{"formula": "amorphous 56.8ZrO2·13La2O3·10.5Lu2O3·19.8BaO", "xc": "DFT-r2SCAN", "remark": "a learned potential made the glass", "ε(0)": 21.6}